{"formula": "dissociative attachment of a free electron to an isolated ClF molecule producing Cl and F⁻", "xc": "B2GP-PLYP-D3(BJ)//ωB97X-D3(BJ)", "remark": "not checked against measurements", "thermodynamic threshold energy at 0 K [eV]": -0.93}
{"formula": "gaseous Mo(CO)3", "case": "name: tricarbonylmolybdenum", "xc": "ωB97M-V//ωB97X-D3(BJ)", "cation relaxation energy (E_relaxed − E_neutral geometry) [eV]": -0.34, "energy change of the anion on relaxation from the neutral geometry [eV]": -0.03}
{"formula": "hydroxylated α-Al₂O₃(0001) surface with 15.3 bridging OH groups per nm²", "case": "band of the bend of OH bonded to two Al and Hf (the 2nd highest in wavenumber of 3 such; one mode per cell) at the reacting site after the step O-H* + Hf(MeCp)2Me(OMe) → O-Hf(MeCp)2(OMe)* + CH4, 1.4 nm² supercell", "xc": "r2SCAN+rVV10", "remark": "the product may have lower forms", "contribution of the assigned motion to the band [%]": 67}
{"formula": "amorphous In-Ga-Zn oxide (In:Ga:Zn = 2:1:1)", "case": "O atom (neighbours Ga at 1.88 Å (which has 3 O), In at 2.15 Å (6 O), In at 2.16 Å (5 O); 2.87 Å from the defect) at an O vacancy (charge +1; the missing O was bonded to 1 In and 2 Ga; nearest metals Ga at 1.8 Å, In at 2.0 Å, Ga at 2.2 Å, Zn at 3.4 Å and In at 3.6 Å)", "xc": "LAK on r2SCAN geometries", "remark": "not checked against measurements; a learned potential made the glass; this form is never the stable one in HSE06", "one-third of the trace of the ¹⁷O hyperfine tensor [MHz]": -49.9, "¹⁷O hyperfine tensor eigenvalue closest to zero [MHz]": -41.6, "principal ¹⁷O hyperfine coupling constant of intermediate magnitude [MHz]": -41.8, "largest-magnitude ¹⁷O A-tensor principal component [MHz]": -66.2}
{"formula": "SiH* → H* + Si* on Rh(111)", "xc": "RPBE//rev-vdW-DF2", "remark": "not checked against measurements", "reaction energy with each species adsorbed separately [eV]": -0.03}
{"formula": "H-passivated Si(110)", "case": "reaction BCl3(g) + H* → BCl2* + HCl(g) (exchange with a surface group; the two bonds swap partners) at a surface Si atom, surface cell area 1.25 nm²", "xc": "transition-state theory on ωB97M-V//r2SCAN+rVV10 with a CCSD(T) cluster correction", "remark": "not checked against measurements", "log10 k (s⁻¹) for barrier crossing from the adsorbed state, 800 °C": 2.2}
{"formula": "the reaction Al(CH3)F2* → Al(CH3)F* + F* on Al-terminated Al3Ti(110)", "xc": "RPBE//rev-vdW-DF2", "forward activation barrier from the adsorbed reactant [eV]": 0.54, "E_TS − E(gas-phase reactant) [eV]": -0.66}
{"formula": "freestanding HfO₂ membrane with (101) faces and 5 cation layers, derived from the tetragonal P42/nmc polymorph", "case": "indexing cell 3.6 Å × 3.6 Å × 5.2 Å, H₂O uptake of 2 per 45 Å² per side", "xc": "r2SCAN+rVV10", "remark": "this method missed its lab check; it may have no barrier to the lower form; only metastable", "E_surf (mean of both faces, relative to the crystal and free H2O at 0 K) [J m-2]": 0.4, "adsorption energy per H₂O relative to the bare film (negative if favorable) [eV]": -1.604}
{"formula": "Si0.5Ge0.5(100), with OH on each dimer's Si and H on its Ge, on alternate sides of the row", "case": "etch step (*Ge)(*GeH)(*Si)Si(OH) + H2O(g) + H2O(g) → (*Ge)(*GeH)Si(OH)2 + *SiH + H2O(g) (H2O breaking the Si-Si back bond, with a second H2O as the proton's relay), at the Si that starts bonded to O at 1.66, Si at 2.36, Ge at 2.40 and Ge at 2.47 Å, whose 2.36 Å bond breaks, 1.22 nm² cell", "xc": "r2SCAN+rVV10", "remark": "one random arrangement of the alloy", "d(Si–O) of the new bond in the product [Å]": 1.65, "d(Si–H) of the new bond in the product [Å]": 1.49}
{"formula": "Al(NMe2)3 adsorbed on TiN(111), with a full layer of NH in the places of the next N", "case": "coverage 1.08 per nm², intact", "xc": "rev-vdW-DF2", "remark": "not checked against measurements; an idealized termination; counts from the monomer, though the vapour can be largely dimers", "adsorption energy (negative if bound) [eV]": -0.96}
{"formula": "gas-phase dissociative electron attachment e⁻ + pyrrole → C4H4N⁻ (SMILES C1=C[N]C=C1) + H", "xc": "CCSD(T)//ωB97X-D3(BJ)", "remark": "not checked against measurements", "thermodynamic threshold energy at 0 K [eV]": 1.88}
{"formula": "low quartz (silica)", "case": "Ge substitutional on Si (Ge(Si)), spin magnetic moments of 0 and 1 μB in charge states 0 and -1, respectively", "xc": "r²SCAN", "remark": "the same atoms are lower as another defect; such values missed their lab check", "relaxation energy in charge state 0, from the equilibrium geometry of charge state -1 [eV]": 2.68}